Calculated properties

* gallium monophosphide (GaP) (F4̄3m), P PKA, 144-atom simulation box at 0 K, 4 bonded Ga neighbours, knock-on along [1 0.08 0.09] at 55° to the direction towards one of them, Ga atom 4.3 Å forward along the recoil axis and 1.4 Å off it: r²SCAN molecular dynamics (remark: not checked against measurements) threshold displacement energy (for any lasting damage) 15.0 eV, threshold displacement energy (for a Frenkel pair, not necessarily of the struck atom) 15.0 eV
* tungsten(IV) sulfide (WS₂), W PKA, 2H, bonded to 6 S, 150-atom periodic cell, 0 K, lattice optimised with r2SCAN+rVV10, four-index PKA direction [0.69 0.31 -1 -0.51], 31° from the closest bond, path 1.2 Å from the S atom lying 2.1 Å ahead: r²SCAN molecular dynamics (remark: not checked against measurements) threshold displacement energy (for any lasting damage) 16.4 eV, threshold displacement energy (for a Frenkel pair, not necessarily of the struck atom) 16.4 eV